Within HSE06 hybrid DFT, a (001) slab of MgTaGe (≈14-Å-thick layer, indices in the ordered crystal's lattice basis) is found to have a theoretical bandgap energy of 0.0 eV. The (010) surface of PdAuAg4 (C2/m) (4.1 Å film) was studied in HSE06 hybrid DFT, where its theoretical bandgap energy equals 0.0 eV.